DFT results

r²SCAN predicts that V3Fe3AsTe3 (R3m) has a net magnetic moment of 0.0 μB per atom. PBEsol predicts that TiPbS2 (R-3m) has a net magnetic moment of 0.0 μB per atom. r²SCAN predicts that Tl2CaO2 (P-3m1) has a net magnetic moment of 0.0 μB per atom. r²SCAN gives CuPdMgLa5 (Amm2) a net magnetic moment of 0.1 μB per atom. r²SCAN gives CuPaP2 (P3m1) a net magnetic moment of 0.0 μB per atom. r²SCAN predicts that MoRb3O3F3 (R3) has a net magnetic moment of 0.0 μB per atom. HSE06+D3 gives Hg3Se2Br2 (Pmc21) a net magnetic moment of 0.0 μB per atom. r²SCAN gives Ta3YS6 (R32) a net magnetic moment of 0.0 μB per atom. r²SCAN predicts that HgPbP2Se6 (Pc) has a net magnetic moment of 0.0 μB per atom. r²SCAN predicts that KTeSe (I-42d) has a net magnetic moment of 0.0 μB per atom. r²SCAN predicts that Re2LuSi2 (I4/mmm) has a net magnetic moment of 0.0 μB per atom. r2SCAN+rVV10 predicts that SrSbO2Cl (Cmcm) has a net magnetic moment of 0.0 μB per atom.